First-principles data

scheelite-type SrMoO4 [I41/a]
functional: PBE+U
electronic permittivity: 3.57